Computed values

the gas-phase dissociative electron attachment e⁻ + CoCp(chd) → Co(chd) + Cp⁻ (chd: 1,3-cyclohexadiene) was studied in PBE0-D3(BJ)//ωB97X-D3(BJ) (remark: not checked against measurements; the double hybrid and the other functionals disagree; a ground state's spin is unsure), where its E_th (thermochemical, 0 K) equals 2.27 eV.
Within r²SCAN-D4//ωB97X-D3(BJ), the gas-phase ion-pair formation e⁻ + Cr(C2Me2)(CO)4 → Cr(CO)4⁻ + MeC≡CMe⁺ + e⁻ (C2Me2: 2-butyne) (remark: not checked against measurements) is found to have an E_th (thermochemical, 0 K) of 9.15 eV.
the gas-phase dissociative electron attachment e⁻ + Pt(MeCp)Me2(NH2) → PtMe2(NH2)⁻ + MeCp was studied in r²SCAN-D4//ωB97X-D3(BJ) (remark: not checked against measurements), where its E_th (thermochemical, 0 K) equals 0.53 eV.
Within B2GP-PLYP-D3(BJ)//ωB97X-D3(BJ), the gas-phase dissociative ionization e⁻ + InH2(NMe2) → InH2 + NMe2⁺ (rearranged) + 2 e⁻ (remark: not checked against measurements) is found to have an E_th (thermochemical, 0 K) of 8.51 eV.